r2SCAN+rVV10 predicts that trigonal Ir1 Li3 Pt4 (No. 156) has a net magnetic moment μ of 0.0 Bohr magnetons per atom.
the study of a defect in HSE06 (with r2SCAN's lattice and size correction) gives the point defect H_i in tetragonal Ga2 Li4 Mg1 O8 Sn1 (No. 96) a donor level below the CBM (HSE06) of 0.41 eV, a defect acceptor charge transition level (CTL) relative to E_V from the HSE06 hybrid functional of 5.10 eV, a HSE06 depth of the defect's deepest level from the nearer band edge of 0.41 eV and an E_f(H_i⁺, E_F = E_VBM) from HSE06 referenced to H2(g) of -2.44 eV.
r2SCAN+rVV10 gives triclinic stannic iodate (No. 2) a B_0 of 42 GPa.
r²SCAN gives Sr3LaTi4O12 (Im-3) an atomic volume of 12 Å^3/atom.
r²SCAN gives trigonal Mg2 P2 Sr1 (No. 164) a ΔE_f of -1.2 eV/atom.
r2SCAN+U predicts that Cr2Mo3O12 (C2/c) has a net magnetic moment μ of 0.0 Bohr magnetons per atom.
r²SCAN predicts that orthorhombic Co1 Fe2 Sn3 (No. 65) has a calculated band gap of 0.0 eV.
a learned potential, on a structure that the potential relaxed and DFT didn't gives orthorhombic Ge2 Y1 Zr1 (No. 31) a V_MLIP (MLIP-relaxed geometry, not DFT-relaxed) of 20.27 Å^3/atom, a ΔE_f with both energy and relaxation from an ML potential instead of DFT of -0.890 eV/atom and an energy relative to competing phases from a machine-learning potential, on a geometry optimized with the potential but not with DFT of 27 meV/atom.
r2SCAN+rVV10 predicts that monoclinic Bi6 La12 Pd1 Se5 (No. 12) has a net magnetic moment μ of 0.0 Bohr magnetons per atom.
r2SCANh predicts that cubic Lu2 Ni2 O7 (No. 227) has a net magnetic moment μ of 0.0 Bohr magnetons per atom.
HSEsol gives Cs7LiPt4Br8Cl16 (Cm) a density ρ of 4.39 g cm⁻³ and an energy relative to competing phases of 23 meV/atom.
r2SCANh predicts that monoclinic C1 Hf23 N16 O23 U1 (No. 6) has a calculated band gap of 2.6 eV.
PBEsol gives Ta6NbVP8 (Pmm2) a ΔE_f of -1.0 eV/atom.
HSE06 gives rhombohedral Li1 Sb1 Te2 (No. 166) a calculated band gap of 1.1 eV.
HSE06 gives monoclinic Cd3 Ge1 Na2 O6 (No. 12) a calculated band gap of 2.2 eV.
r²SCAN gives Ga2Ti4N3 (R-3m) a density ρ of 5.72 g cm⁻³, an energy relative to competing phases of 18 meV/atom, a cohesive energy (E_coh) of 5.76 eV/atom and an electronic density of states at the Fermi level N(E_F) of 0.33 per eV per atom.